Computed values

1. CuC4ONH7Cl in C2/m, (110) face, O-terminated, with H beneath: r2SCAN+rVV10 computed surface band gap 2.91 eV
2. Na3CoO3 in P-1, (11-2) surface, ending in Na over O: r2SCAN+U computed surface band gap 1.87 eV
3. Cs2SiAs2 in Ibam, (130) surface, ending in Cs over As and CsAs: r2SCAN+rVV10 computed surface band gap 1.08 eV
4. Rb2SrCr2O8 in R-3m, (01-18) face, terminated by 2 O, with RbO beneath: r2SCAN computed surface band gap 3.02 eV